At the PET-OMat-S (machine-learned potential) level, Hf4PdAl (I422) shows a polycrystalline shear modulus in the Voigt-Reuss-Hill approximation of 24.65 GPa, a VRH Young's modulus of 68.99 GPa, an elastic constant C11 of 145.0 GPa, an elastic constant C12 of 104.7 GPa, an elastic constant C13 of 93.77 GPa and an elastic constant C33 of 151.2 GPa.

At the PET-OMat-S (machine-learned potential) level, Na2CaMgAs2 (P-4m2) shows a polycrystalline shear modulus in the Voigt-Reuss-Hill approximation of 9.87 GPa, a VRH Young's modulus of 26.40 GPa, an elastic constant C11 of 53.30 GPa, an elastic constant C12 of 6.42 GPa, an elastic constant C13 of 18.01 GPa and an elastic constant C33 of 52.32 GPa.

Experimentally, Mg2GeO4 (olivine structure, Pnma) has a longitudinal speed of sound of 7.4 km/s (polycrystal, bulk density 4.028 g/cm3) and a transverse speed of sound of 4.16 km/s (polycrystal, bulk density 4.038 g/cm3). Experimentally, Mg2GeO4 (spinel, Fd-3m) has a shear modulus of 110 GPa (single crystal, 298 K). According to PET-OMat-S (machine-learned potential), orthorhombic magnesium orthogermanate (Fddd, No. 70) has a polycrystalline shear modulus in the Voigt-Reuss-Hill approximation of 52.72 GPa, a VRH Young's modulus of 135.7 GPa, a total energy with respect to the Fd-3m structure of 96.28 meV atom⁻¹, a Poisson's ratio (Voigt–Reuss–Hill average) of 0.287, a longitudinal sound speed in the polycrystalline material of 6.794 km s⁻¹ and a transverse elastic wave velocity in the polycrystal of 3.716 km s⁻¹.

At the HISS level, GaSc2Al2N5 (C2) shows a polycrystalline shear modulus in the Voigt-Reuss-Hill approximation of 78.87 GPa, a VRH Young's modulus of 207.8 GPa, a highest zone-center phonon frequency of the computed cell of 709.4 1/cm, a ΔH_mix relative to GaAl4N5 (I-4) and GaSc4N5 (I-4) of 48.30 meV atom⁻¹, a Poisson's ratio (Voigt–Reuss–Hill average) of 0.318 and a longitudinal sound speed in the polycrystalline material of 8.656 km s⁻¹.

According to SevenNet-l3i5 (machine-learned potential), cubic HfNi4Pt (F-43m, No. 216) has a polycrystalline shear modulus in the Voigt-Reuss-Hill approximation of 68.46 GPa, a VRH Young's modulus of 184.4 GPa, an elastic constant C11 of 281.6 GPa, an elastic constant C12 of 159.6 GPa, an elastic constant C44 of 73.95 GPa and a Poisson's ratio (Voigt–Reuss–Hill average) of 0.347.

According to vdW-DF2, tetragonal ordered MgSe0.5Te0.5 (P4/mmm, No. 123) has a polycrystalline shear modulus in the Voigt-Reuss-Hill approximation of 30.80 GPa, a VRH Young's modulus of 75.44 GPa, an elastic constant C11 of 89.68 GPa, an elastic constant C12 of 18.01 GPa and an elastic constant C13 of 28.51 GPa.

According to PET-OMAD-S (machine-learned potential), rhombohedral LaPd2Al (R-3m, No. 166) has a polycrystalline shear modulus in the Voigt-Reuss-Hill approximation of 20.63 GPa, a VRH Young's modulus of 56.98 GPa, an elastic constant C11 of 124.0 GPa, an elastic constant C12 of 64.72 GPa, an elastic constant C13 of 62.77 GPa and an elastic constant C33 of 97.18 GPa.

According to PET-OMat-S (machine-learned potential), chalcopyrite zinc silicon nitride has a polycrystalline shear modulus in the Voigt-Reuss-Hill approximation of 114.7 GPa, a VRH Young's modulus of 286.3 GPa, an elastic constant C11 of 291.6 GPa, an elastic constant C12 of 129.6 GPa, an elastic constant C13 of 148.1 GPa and an elastic constant C33 of 268.9 GPa.